DFT results

r2SCAN+rVV10 predicts that the reaction C3H9Si* → CH3* + C2H6Si* at a full inhibitor layer of chlorotrimethylsilane (bound by SiMe3Cl → SiC3H9* + Cl*; 2.0 per nm²) on bare Mo(110) (1.54 nm² cell) has a dTS(Si–C) of the bond cleaved in the reaction of 2.27 Å, a lower bound for the imaginary normal-mode frequency of the first-order saddle point of 237 1/cm and a zero-point vibrational energy correction to the reaction barrier of -0.04 eV.
r2SCAN+rVV10 gives the reaction C2H6Si* → CH3* + CH3Si* at a full inhibitor layer of dichlorodimethylsilane (bound by SiMe2Cl2 → SiC2H6* + 2 Cl*; 2.0 per nm²) on pristine W(110) (1.48 nm² supercell) (remark: other bonds change too) a dTS(Si–C) of the bond cleaved in the reaction of 2.36 Å, a lower bound for the imaginary normal-mode frequency of the first-order saddle point of 184 1/cm and a zero-point vibrational energy correction to the reaction barrier of -0.03 eV.
r2SCAN+rVV10 gives the reaction C5H14NSi* → CH2* + C4H12NSi* at a full inhibitor layer of (dimethylamino)trimethylsilane (bound by SiMe3(NMe2) → SiC5H14N* + ½ H2; 2.2 per nm²) on bare Ru(10-10) (0.92 nm² cell) (remark: r2SCAN+rVV10's magnetism here may be an artefact) a dTS(Si–C) of the bond cleaved in the reaction of 1.98 Å, a lower bound for the imaginary normal-mode frequency of the first-order saddle point of 138 1/cm and a zero-point vibrational energy correction to the reaction barrier of -0.01 eV.
r2SCAN+rVV10 gives the reaction C2H6ClSi* → CH3* + CH3ClSi* at a full inhibitor layer of dichlorodimethylsilane (bound by SiMe2Cl2 → SiC2H6Cl* + Cl*; 1.7 per nm²) on bare TiN(100) slab (1.78 nm² supercell) a dTS(Si–C) of the bond cleaved in the reaction of 2.53 Å, a lower bound for the imaginary normal-mode frequency of the first-order saddle point of 278 1/cm and a zero-point vibrational energy correction to the reaction barrier of -0.06 eV.